monoclinic ordered BiSb₃Se₀.₅S₀.₅Te₅ in Pm, No. 6 was studied in PBE+D3(BJ), where its average distance from Se to its 6 nearest neighbors equals 2.983 Å and its average distance from S to its 6 nearest neighbors equals 2.936 Å.
Within PBE, Ti8C2SeS in C222 is found to have an average distance from Se to its 6 nearest neighbors of 2.362 Å.
triclinic Sn₂Ge₄TeSe₅ in P1, No. 1 was studied in PBEsol, where its average distance from Se to its 6 nearest neighbors equals 2.888 Å.
Within LDA, orthorhombic ordered NaBiSe₀.₅S₁.₅ in Imm2, No. 44 is found to have an average distance from Se to its 6 nearest neighbors of 2.863 Å.
Within r²SCAN, monoclinic ordered PbSe₀.₅Te₀.₅ in Cm, No. 8 is found to have an average distance from Se to its 6 nearest neighbors of 3.118 Å.
monoclinic ordered Pb₃Sn₂Se₀.₅S₁.₅Te₃ in C2, No. 5 was studied in PBEsol, where its average distance from Se to its 6 nearest neighbors equals 3.062 Å and its average distance from S to its 6 nearest neighbors equals 3.000 Å.
Within PBEsol, Sn3Ge3SeS2Te3 in Cm is found to have an average distance from Se to its 6 nearest neighbors of 2.892 Å and an average distance from S to its 6 nearest neighbors of 2.842 Å.
orthorhombic ordered Mg₀.₇₅Zn₀.₂₅Se₀.₂₅S₀.₇₅ in Amm2, No. 38 was studied in PBEsol, where its average distance from Se to its 6 nearest neighbors equals 2.642 Å.